Calculated properties

ωB97X-D3(BJ) predicts that the gas-phase insertion pathway from CoCl2 + SiF2 to Co(SiClF2)Cl has a r(Co–Cl) of the reacting bond in the first reactant of 2.09 angstrom, a MBO of the reacting Co–Cl bond in reactant 1 of 1.13 and a Co partial charge in the first reactant (Hirshfeld scheme) of 0.44 e.